Computed values

At the harmonic transition-state theory on optB88-vdW//rev-vdW-DF2 level, the conversion of surface-bound MoOF$_{4}$ and AlH$_{2}$ into surface-bound MoOF$_{3}$ and AlH$_{2}$F on Mo(110) (remark: the same calculation in rev-vdW-DF2 missed its lab check on barriers) shows a log10 of the forward rate constant in s⁻¹ (200 °C, per site at unit coverages) of 9.5, a log10 of the forward rate constant in s⁻¹ (300 °C, per site at unit coverages) of 10.0, a log10 of the forward rate constant in s⁻¹ (400 °C, per site at unit coverages) of 10.3 and a log10 of the backward rate constant in s⁻¹ (300 °C, per site at unit coverages) of -2.3.
According to r2SCAN+rVV10, one Ar atom in hydrogenated amorphous silicon, with 10% H (modelled as H12Si108) (at one cell's bottleneck, in a ring of 12 Si atoms, centred 1.52 Å from the nearest atom of the undisturbed glass, closest contact Ar to H 2.39 Å, at the transition state) (remark: a learned potential made the glass; bonds of the glass change) has a Bader charge of Ar of -0.08 e, a largest displacement of an atom of the glass of 1.13 Å and a strain energy of the glass of 3.40 eV.